DFT results

At the GGA-PBE level, Al2AsSb in R3m, #160 (-1.6% biaxial strain in the (0001) plane) shows a harmonic mean of the directional hole effective masses of 0.193 m₀, a strain energy Es of 5.548 meV atom⁻¹ and an average of the two in-plane principal stresses (tension taken as positive) of -2.092 GPa.